Calculated properties

[PBEsol] W (space group Im3̄m), [1̄11] step on the (211) surface, mean for W atoms coordinated by 12 atoms within 3.28 Å, non-reconstructed (523) vicinal with single-height steps separating terraces of width 11.2 Å: displacement Δz from the ideal bulk site along the outward normal of the vicinal surface = 0.03 Å, mean signed deviation of bond lengths from their bulk values = -0.7 %, centre of gravity of the occupied d states referenced to the Fermi energy = -2.69 eV
[PBEsol] Co (space group P63/mmc), step along [1-210] (that of faces tilted towards (10-10)) on the (10-11) surface, unreconstructed, terrace ending in a close pair of planes, one layer high, from the vicinal (20-21) surface with terraces 8.0 Å wide, second lowest-energy edge termination in PBEsol, whose least coordinated atom is Co with 6 neighbours, for the Co atom with 9 neighbours within 2.92 Å: displacement Δz from the ideal bulk site along the outward normal of the vicinal surface = -0.04 Å, mean signed deviation of bond lengths from their bulk values = -0.8 %, centre of gravity of the occupied d states referenced to the Fermi energy = -2.06 eV, site-resolved magnetic moment = 1.70 μB